Computed values

Within PET-MAD-S 1.6 (machine-learned potential), B2 TaMo is found to have an enthalpy of mixing ΔH_mix with respect to pure Im-3m molybdenum and Im-3m tantalum of -209.6 meV/atom.

Within GGA-PBE, Y2ScAlO6 in R3 is found to have an orientationally averaged effective hole mass (harmonic average) of 1.143 mₑ.

LiCuBr2(100) in Pmn2_1 (8.0 Å film) was studied in HSEsol, where its calculated band-gap energy equals 3.70 eV.

Within rSCAN, Sr3P4(010) in Fdd2 (8.6 Å film) is found to have an ionization potential (IP) of 3.31 eV.

IrCo4(100) in C2/m (10.9 Å film) was studied in GGA-PBE, where its D(E) averaged from about 0.2 eV below to about 0.2 eV above E_F equals 1.376 states/eV per atom, its spin polarization P close to the Fermi level equals -47.62 % and its largest local spin magnetic moment μ_spin equals 1.866 μB.

Within PBE+D3, Ge6SnC in Cm (remark: doubtful: it includes the strain energy of another functional's geometry) is found to have a mixing enthalpy with respect to P3m1 Ge3Sn and P3m1 Ge3C of 15.8 meV/atom.

In the lab, Ni (Fm-3m) shows a mean surface energy of 1.94 J/m² (at melting point, in vacuum, zero creep). A (111) slab of Ni (nickel) (10.2 Å film) was studied in DFT-LDA (remark: doubtful: it includes the strain energy of another functional's geometry), where its E_surf equals 2.88 J m-2.

AuCuSn2(10-10) in P-3m1 (7.5 Å film) was studied in GGA-PBE, where its E_surf equals 0.65 J m-2.

Within GGA-PBE, a freestanding sheet of Pd2TeSe2S is found to have an E_f of -0.25 eV/atom.

A (110) slab of Ge (germanium) (4.0 Å film, hydrogen-capped) was studied in GGA-PBEsol, where its calculated minimum direct energy gap equals 2.059 eV.

Within GGA-PBEsol, a phosphorus atom occupying an oxygen lattice site (next to 1 Pd) in Ba2PdO3 in Immm (1 in 15) (remark: doubtful) is found to have a substitutional energy of 4.71 eV.

Within PBE+D3, the (100) surface of ε-Ag3Sn in Pmmn (7.3 Å film) (remark: doubtful: it includes the strain energy of another functional's geometry) is found to have an E_surf of 1.03 J m-2.

Within PBE+D3(BJ), BiSbTe3 in C2/m is found to have a cell parameter a of 20.21 Å, a unit-cell edge length b of 4.328 Å, a lattice parameter c of 7.510 Å, a theoretical density of 7.270 g/cc, a mean nearest-neighbor separation of 3.048 Å and an angle β between the conventional lattice vectors a and c of 97.03 degrees.

Within MEAM (force field), B2 nickel monoaluminide(101) in Pm-3m (12.2 Å film) is found to have an E_surf of 1.65 J m-2.

Within r2SCAN meta-GGA, BaAl4 in I4/mmm is found to have a D(E) averaged from about 0.2 eV below to about 0.2 eV above E_F of 0.243 states/eV per atom.

Within r2SCAN meta-GGA, hcp lanthanum(0001) in P6_3/mmc (8.9 Å film) is found to have a D(E) averaged from about 0.2 eV below to about 0.2 eV above E_F of 2.170 states/eV per atom.